First-principles data

When Ga_{Ni} (next to 4 Fe, 2 Ni and 6 Pt) in intermetallic Fe₃Co₂Pt₃Ni₄ [Pmm2, no. 25] (1 in 16) is calculated with DFT-PBEsol, the density of states within about 0.4 eV of the Fermi level is 0.824 states/eV per atom, the spin polarisation near the Fermi level is -48.72 %, the net spin moment of the cell is 61.08 μB and the largest spin moment on one atom is 3.001 μB.

We ran DFT (LDA) on a (001) slab of iron nickel germanide (Fe₅Ni₆Ge) (about 10 Å thick (on the ordered crystal's own axes), with Co for the outermost Fe) and found that its work function is 4.74 eV.